Simulation summary

TiW (space group Pm$\bar{3}$m) was studied in r²SCAN, where its enthalpy of formation equals 0.14 eV/atom.

Within r²SCAN, Cu2MgSiTe4 (space group I-42m) is found to have an enthalpy of formation of -0.34 eV/atom.

Within r²SCAN, NaMo$_3$N$_4$ (space group P$\bar{3}$m1) is found to have an enthalpy of formation of -0.59 eV/atom.

PtIn7V7O28(SO4) (space group P1) was studied in r²SCANh, where its enthalpy of formation equals -2.12 eV/atom.

3R-silver indium oxide was studied in r²SCAN, where its enthalpy of formation equals -1.24 eV/atom.

Within r²SCAN, LaMg$_{34}$B$_{70}$ (space group P6/m) is found to have an enthalpy of formation of -0.17 eV/atom.

Within r²SCAN, Sc6Ta3C6S2Br (space group P63/mmc) (no spin) is found to have an enthalpy of formation of -1.23 eV/atom.

Within r²SCAN+D4, ZrPo$_2$ (space group P$\bar{3}$m1) is found to have an enthalpy of formation of -0.76 eV/atom.

Ba3Zn2Sc2As2O5 (space group I4/mmm) was studied in HSE, where its enthalpy of formation equals -2.43 eV/atom.

titanium(IV) nitride (Ti$_3$N$_4$) (space group P6$_3$/m) was studied in r²SCAN, where its enthalpy of formation equals -1.53 eV/atom.

Within r²SCAN, La$_2$AuAs$_4$ (space group Pm) is found to have an enthalpy of formation of -1.01 eV/atom.

Ti$_2$Ag$_2$Al (space group I4/mmm) was studied in r²SCAN, where its enthalpy of formation equals -0.17 eV/atom.